Calculated properties

Q: What does PBE give for the (11-20) surface of Ga₂SbBi (space group R3m, No. 160) (4.5 Å film)?
A: The surface energy σ is 0.3 J/m².

Q: What does SevenNet-0 (machine-learned potential) give for the (11-20) surface of mercury titanium nitride (HgTiN₂) (space group P3m1, No. 156) (5.1 Å film)?
A: The surface energy σ is 0.7 J/m².